First-principles data

Compound	System	Theory	Remark	Result
initially clean Si(100)-p(2×2) (asymmetric dimers) with 10.2 H/nm² added	recoil ejection of H from the surface, outward normal impulse on an outermost hydrogen atom bound to 1 surface silicon atom, 1.18 nm² simulation cell at 0 K	PBEsol on r2SCAN geometries	the same calculation in r2SCAN missed its lab check on differences between elements' cohesive energies	frozen-geometry removal energy E_rem of neutral H 3.50 eV
reconstructed bare m-HfO2 (001) doped with S on O sites (2.8 nm⁻²)	recoil ejection of S from the surface, topmost S, bonded to 2 Hf atoms of the slab, initial velocity along the outward normal, 1.06 nm² supercell, T = 0 K	HSE06 on r2SCAN geometries	not checked against measurements	frozen-geometry removal energy E_rem of neutral S 7.74 eV